DFT results

alpha-quartz silica, substitutional N impurity at the O site by DD-RSH-CAM (remark: this method missed its lab check) -> highest stable charge 1 e, lowest stable charge -1 e
amorphous InGaZnO4 (cooled at 270 K/ps), O atom (bonded to 2 In and 1 Zn; 3.32 Å from the defect) at interstitial H (charge +1; as a hydroxyl; nearest metals Zn at 2.3 Å, In at 2.5 Å, Zn at 2.8 Å, In at 2.9 Å and Zn at 3.1 Å) by DFT (r2SCAN) (remark: not checked against measurements; a learned potential made the glass; without the cell's charged background, about 0.2 eV higher per unit of positive charge; with the core hole its sign may differ) -> initial-state O 1s binding-energy shift (relative to its element's mean in the defect-free film) -0.03 eV, initial-state O 1s binding-energy shift (relative to the same atom without the defect) 0.10 eV